## antifluorite K2ReCl6
DFT-PBEsol results
hole mass (harmonic mean over directions): 1.742 m_e
largest spin moment on one atom: 2.293 μB
experimental value: ordered moment = 2.6 μB (for Re, 4.2 K)

## CuHgSBr (Pmma)
DFT-PBE results
remark: doubtful
hole mass (harmonic mean over directions): 1.040 m_e

## tetragonal BaSrHfSnO6 (P4_2/m, no. 84)
DFT-r2SCAN results
remark: doubtful
hole mass (harmonic mean over directions): 1.347 m_e

## tetragonal Ba2HfZrO6 (P4/mmm, no. 123)
LAK results
remark: doubtful
hole mass (harmonic mean over directions): 1.318 m_e

## La3LiAu2O6 (C2/m)
revPBE results
hole mass (harmonic mean over directions): 1.764 m_e

## rhombohedral SnGeSeTe (R3m, no. 160), [0001]–[1-100] shear strain: +2.25%
DFT-PBE results
hole mass (harmonic mean over directions): 0.129 m_e
energy relative to the unstrained cell: 1.134 meV/atom
shear stress: 0.587 GPa

## orthorhombic Pb2TiSnO6 (Pmm2, no. 25)
DFT (LDA) results
hole mass (harmonic mean over directions): 0.546 m_e

## rhombohedral LiBiO3 (R-3c, no. 167)
DFT-PBE results
remark: doubtful
hole mass (harmonic mean over directions): 2.774 m_e

## rhombohedral CdInGaO4 (R3m, no. 160)
DFT-PBEsol results
remark: doubtful
hole mass (harmonic mean over directions): 0.910 m_e

## monoclinic AlNbO4, under uniaxial strain of +1% in the [001] direction, other dimensions fixed
DFT-PBEsol results
hole mass (harmonic mean over directions): 2.889 m_e
energy relative to the unstrained cell: 1.107 meV/atom
uniaxial stress, positive in tension: 3.195 GPa

## rhombohedral MgZnGe2O6 (R3, no. 146)
optB88-vdW+U results
remark: doubtful
hole mass (harmonic mean over directions): 3.304 m_e

## InGaSSe, freestanding sheet
DFT-r2SCAN results
hole mass (harmonic mean over directions): 0.307 m_e

## monoclinic Sb8Te3Se9 (Pm, no. 6)
PBE+D3(BJ) results
remark: doubtful
hole mass (harmonic mean over directions): 1.099 m_e

## monoclinic CdMnTe2 (Cm, no. 8), uniaxial strain ε = -1.5% along [100]
DFT-PBE results
remark: doubtful
hole mass (harmonic mean over directions): 0.342 m_e

## rhombohedral Na2HCl (R-3m, no. 166)
revTPSS results
hole mass (harmonic mean over directions): 2.362 m_e

## trigonal BaCa2Sb2 (P-3m1, no. 164)
DFT-PBE results
hole mass (harmonic mean over directions): 0.445 m_e
shear modulus (Hill average): 17.32 GPa
Young's modulus (Hill average): 43.43 GPa
elastic constant C11: 52.35 GPa
elastic constant C12: 22.76 GPa